DFT results

We ran r2SCAN meta-GGA on NbN (Fm-3m) (in biaxial tension in (111), equal strains in the plane, free along its normal) (remark: in r2SCAN the structure is unstable, or nearly so, even before it's strained) and found that its mean in-plane true stress σ∥ (biaxial ε = 12%) is 34.7 GPa, its mean in-plane true stress σ∥ (biaxial ε = 12.9%) is 35.1 GPa, its mean in-plane true stress σ∥ (biaxial ε = 14%) is 34.6 GPa and its mean in-plane true stress σ∥ (biaxial ε = 16%) is 18.3 GPa.
When niobium trialuminide (NbAl3) (I4/mmm) (D0₂₂ structure, equibiaxial tension in (001), normal direction relaxed) is calculated with RPBE, the mean in-plane true stress σ∥ (biaxial ε = 12%) is 20.2 GPa, the mean in-plane true stress σ∥ (biaxial ε = 14%) is 20.6 GPa, the mean in-plane true stress σ∥ (biaxial ε = 15%) is 20.3 GPa and the mean in-plane true stress σ∥ (biaxial ε = 16%) is 19.6 GPa.